Calculated properties

- SiO₂ (amorphous, 4.1 surface OH per nm²), C atom (in a molecule with no bond to the surface; bonded to 3 F and C) of intact adsorbed CF3COOH, coverage = 0.69/nm2: r2SCAN on r2SCAN+rVV10 geometries (remark: one small patch, and a learned potential made the glass; the surface is metastable, as it has a lower form) atoms-in-molecules (AIM) charge on C in the ground state 1.93 e, q_Bader(C) with the core hole (hole charge included) 0.95 e, screening electrons gained by the adsorbate with the core hole (Bader count, which overstates charge transfer) 0.06
- ionization equilibrium [VO(C₆H₅O₂)(OH)(H₂O)₂]⁺ ⇌ H⁺ + [VO(C₆H₅O₂)(OH)₂] + H₂O in aqueous media, ligand, in any protonation state: catecholate: ωB97M-V/SMD//B3LYP-D4 with no outer waters and a literature proton hydration energy (remark: this method missed its lab check; the method's mean absolute error on like measurements is 4.1 log units) pKa (25 °C) -8.2, ΔG°_rxn(25 °C) -46.9 kJ mol⁻¹
- gaseous CuF(vtms), name: fluoro(vinyltrimethylsilane)copper: B2GP-PLYP-D3(BJ)//ωB97X-D3(BJ) (remark: not checked against measurements) vertical electron affinity (VEA) -0.04 eV, adiabatic EA 0.47 eV, vertical detachment energy (VDE) of the anion 0.91 eV
- low-density a-InGaZnO₄ model with ρ = 5.53 g·cm⁻³, In atom (bonded to 6 O at 2.12 to 2.47 Å), quenched, defect-free, sample ID 6: r2SCAN with semicore states (remark: such values missed their lab check, which had only other elements; a learned potential made the glass) C_Q (e²qQ/h) of ¹¹⁵In 136 MHz
- a-Ga-Zn-O (cation ratio Ga:Zn = 1:1), Zn atom (bonded to 4 O; 3.77 Å from the defect) at interstitial H (charge -1; as a hydroxyl; nearest metals Ga at 2.2 Å, Ga at 2.4 Å, Zn at 2.4 Å, Zn at 2.6 Å and Zn at 2.7 Å): LAK on r2SCAN geometries (remark: such values missed their lab check; a learned potential made the glass; metals trap two of the electrons, and in HSE06 such forms are almost never as stable as charge +1; includes a lasting rearrangement of the glass) ⁶⁷Zn C_Q 17.8 MHz
- bismuth-doped TiO₂ anatase (2 Bi in place of titanium and 1 vacant oxygen site in 16 formula units), lowest-energy config. found, stress = 0, SG P-1, ideal anatase axes, a ≤ b: LDA (remark: the same calculation in r2SCAN+rVV10 missed its lab check; the anatase cell is partly reconstructed) frequency of the a-polarised soft phonon 251 1/cm, soft phonon frequency for polarization along b 198 1/cm, wavenumber of the soft transverse optical phonon polarised along c 22 1/cm, soft-mode share of the a-axis lattice permittivity 0.19, soft-mode fraction of the ionic dielectric constant along b 0.18, Δε_soft/ε_ion along c 0.16
- the gas-phase dissociative electron attachment e⁻ + IrOBr → IrO + Br⁻: CCSD(T)//ωB97X-D3(BJ) (remark: not checked against measurements; some of this molecule's thresholds have a large triples correction; spin-contaminated; a ground state's spin is unsure) 0 K thermochemical threshold energy 0.44 eV
- clean TiN(100), reaction MoO2Cl2 → MoO2Cl* + Cl* at a full inhibitor layer of acetylacetone (enol) (bound by Hacac → C5H7O2* + ½ H2; 3.4 per nm²), 1.78 nm² supercell, gas pressure 10 Pa: transition-state theory on r2SCAN+rVV10 (remark: not checked against measurements; with estimated vibrations) base-10 logarithm of the reverse rate coefficient in s⁻¹ at 400 °C 3.2